{"formula": "LiCuCl3", "sg": "Cmc21", "xc": "rev-vdW-DF2", "remark": "doubtful: the gap is so narrow that the bands may be crossed or inverted", "computed band gap [eV]": 0.03}
{"formula": "PdAu4Ag3", "sg": "I4/mmm", "case": "+1.2% biaxial strain in the (001) plane", "xc": "hybrid DFT (HSE06)", "computed band gap [eV]": 0.00}
{"formula": "Mg2Cd3S2Te3", "sg": "R3m", "xc": "MACE-MPA-0 (machine-learned potential)", "elastic constant C44 [GPa]": 10.46, "Poisson's ratio (Hill average)": 0.347, "longitudinal speed of sound in a polycrystal [km/s]": 3.582, "transverse speed of sound in a polycrystal [km/s]": 1.732, "elastic Debye temperature [K]": 183.7}
{"formula": "C6H14N4O6", "sg": "P21/c", "case": "+4.5% biaxial strain in the (100) plane", "xc": "r2SCANh", "computed smallest direct gap [eV]": 4.460}
{"formula": "Cu2CdGeSe2Te2", "sg": "P1", "case": "P1 order with 67% unlike pairs", "xc": "AM05", "remark": "doubtful: it includes the strain energy of another functional's geometry", "energy relative to the C2 order [meV/atom]": 11.34}
{"formula": "HfTi3N2", "sg": "P4mm", "case": "+1.5% uniaxial strain along [001]", "xc": "r2SCAN+SOC", "density of states within about 0.2 eV of the Fermi level [states/eV per atom]": 0.452, "energy relative to the unstrained cell [meV/atom]": 2.059, "uniaxial stress, positive in tension [GPa]": 3.230}
{"formula": "ScInO3", "sg": "P2/m", "case": "on the lattice of GaInO3", "xc": "hybrid DFT (HSE06)", "computed smallest direct gap [eV]": 2.979}
{"formula": "CaIrO3-type Ga2O3", "sg": "Cmcm", "xc": "DFT (PBEsol)", "energy of formation [eV/atom]": -1.71, "expt.": "Ga2O3 (C2/m): formation enthalpy = -1080 kJ/mol (298 K)"}
{"formula": "Na2AgTlF6", "sg": "R3", "case": "at 7.5 GPa", "xc": "DFT (PBEsol)", "remark": "doubtful", "hole mass (harmonic mean over directions) [m_e]": 8.436}
{"formula": "Sb3NbO7", "sg": "C2221", "xc": "hybrid DFT (HSE06)", "mean electron mass [m_e]": 0.57}
{"formula": "PbI2", "case": "isolated sheet, -0.5% biaxial strain in its plane", "xc": "HSE06@PBE", "computed band gap [eV]": 3.21}
{"formula": "A15 Nb3Au", "xc": "DFT (PBEsol)", "Poisson's ratio (Hill average)": 0.346, "longitudinal speed of sound in a polycrystal [km/s]": 5.071, "transverse speed of sound in a polycrystal [km/s]": 2.463, "elastic Debye temperature [K]": 318.4, "expt.": "Debye temperature = 280 K (A15, calorimetric)"}
{"formula": "GaTaO4", "sg": "P1", "xc": "DFT (r2SCAN)", "energy of formation [eV/atom]": -2.67}
{"formula": "RbKPb2P2", "sg": "P3m1", "xc": "DFT (r2SCAN)", "volume [Å³/atom]": 32.4}
{"formula": "Cr2PdS6", "sg": "P-31m", "case": "at 2 GPa", "xc": "DFT (PBEsol)", "density of states within about 0.2 eV of the Fermi level [states/eV per atom]": 0.506, "spin polarisation near the Fermi level [%]": 67.45, "largest spin moment on one atom [μB]": 2.260}
{"formula": "Mg2Al2MnS6", "sg": "C2/m", "xc": "BEEF-vdW", "remark": "doubtful", "hole mass (harmonic mean over directions) [m_e]": 1.512}